Calculated properties

## Ni2Si (space group Pnma), Pd on Si's site
PBEsol on r2SCAN geometries results
remark: not checked against measurements
defect formation energy of dissolved Pd, chemical potentials fixed by bulk Pd and bulk Si: 2.04 eV

## Mo2C (space group #60), Os on the C site (OsC)
optB86b-vdW on r2SCAN geometries results
remark: not checked against measurements
defect formation energy of dissolved Os, carbon chemical potential from diamond, Os from its bulk: 5.65 eV

## Pd_i in a-SiN:H ([H] = 20 at.%), q = +1, midgap Fermi level, mean over the most stable site in each supercell
PBEsol on r2SCAN geometries results
remark: not checked against measurements; the glass is a bond-switching model
E_sol (ref. bulk Pd): 2.14 eV
solution energy relative to a free palladium atom: -2.30 eV

## HfB2 (space group #191), Na on the Hf site (NaHf)
PBEsol on r2SCAN geometries results
remark: not checked against measurements; may not be converged with the cell's size
defect formation energy of dissolved Na, chemical potentials fixed by bulk Na and bulk Hf: 4.31 eV